{"compound": "Ag3TaS3Te", "space_group": "R3m", "method": "r2SCAN", "hole effective mass (harmonic mean over directions) [m0]": 0.689, "Hill shear modulus [GPa]": 11.34, "VRH-averaged elastic modulus E [GPa]": 29.26, "second-order elastic constant C11 [GPa]": 41.46, "second-order elastic constant C12 [GPa]": 15.76}
{"compound": "gadolinium scandate", "space_group": "P63/mmc", "method": "PBEsol+SOC", "remark": "doubtful", "hole effective mass (harmonic mean over directions) [m0]": 1.636}
{"compound": "triclinic magnesium pyrovanadate", "system": "+3% biaxial strain parallel to (001)", "method": "r2SCAN+D3(BJ)", "remark": "doubtful", "hole effective mass (harmonic mean over directions) [m0]": 2.495}
{"compound": "K2CaPbBr6", "space_group": "Fm-3m", "method": "PBEsol+D3(BJ)", "hole effective mass (harmonic mean over directions) [m0]": 1.095}
{"compound": "C4H8N2O2Se", "space_group": "P-1", "system": "+3% axial strain in the [010] direction", "method": "r2SCAN+D3(BJ)", "remark": "doubtful: two programs disagree under rVV10", "hole effective mass (harmonic mean over directions) [m0]": 3.091}
{"compound": "CaSnN2", "space_group": "Pmmn", "method": "r2SCAN", "hole effective mass (harmonic mean over directions) [m0]": 0.747, "Hill shear modulus [GPa]": 51.49, "VRH-averaged elastic modulus E [GPa]": 132.7, "ν_H": 0.288, "longitudinal sound velocity v_l (polycrystalline) [km/s]": 5.848}
{"compound": "ZrPtS4", "space_group": "P2/m", "system": "(100) plane strained biaxially by +2%, remaining dimensions unchanged", "method": "r2SCAN+D3(BJ)", "hole effective mass (harmonic mean over directions) [m0]": 0.729, "strain energy per atom [meV/atom]": 7.835, "direction-averaged in-plane stress σ_ip (positive for tension) [GPa]": 3.040}
{"compound": "Li2MgSnTe4", "space_group": "I-4", "method": "LDA", "hole effective mass (harmonic mean over directions) [m0]": 0.373}